Calculated properties

* TaIr3O8 (R-3, rhombohedral): r2SCAN a 6.956 Å, cell parameter along the c axis 8.565 Å, theoretical density 12.29 g/cm³, mean distance to the closest neighbouring atom 2.009 Å
* Mo2Ag2NiAl3 (P4mm, tetragonal): WC (remark: doubtful: it includes the strain energy of another functional's geometry) formation energy per atom 0.09 eV/atom
* WVSTe3 (P3m1): vdW-DF-cx D(E) averaged from about 0.4 eV below to about 0.4 eV above E_F 0.364 states/eV per atom, near-E_F spin polarization -15.81 %, highest spin magnetic moment among all atomic sites 0.968 μ_B
* RbCrSe2 (R-3m, rhombohedral), at the lattice parameters of CsCrSe2: PBEsol+SOC net magnetization 0.75 μ_B/atom
* TaTi2Se4Te2 (P3m1, trigonal), -2% (0001) biaxial strain: rev-vdW-DF2 volume 23.6 Å³ per atom
* WMoSSe3 (C2/m, monoclinic): r2SCAN+D3(BJ) directionally averaged hole effective mass (harmonic mean) 0.894 m0
* ScAl3N4 (R3m, rhombohedral): mBJ (remark: doubtful) directionally averaged hole effective mass (harmonic mean) 1.121 m0
* WOBr2I2 (P-1, triclinic), P-1 atomic arrangement with 71% mixed pairs: r2SCAN+rVV10 volume 29.0 Å³ per atom
* anti-NiAs-type niobium(III) nitride, +3% uniaxial deformation along [11-20]: r2SCAN average transverse strain -0.702 %
* HfCrN (P4/nmm, tetragonal): PBEsol volume 11.6 Å³ per atom
* MoGaO2 (R-3m): PET-MAD-S 1.6 (machine-learned potential) C44 138.7 GPa, isotropic Poisson ratio (VRH) 0.217, longitudinal wave speed c_L in a polycrystal 6.511 km s⁻¹, aggregate shear-wave velocity V_S 3.916 km s⁻¹, θ_D from the mean sound velocity 576.5 K
* KBiHf2O6 (R3, rhombohedral): r2SCAN volume 13.9 Å³ per atom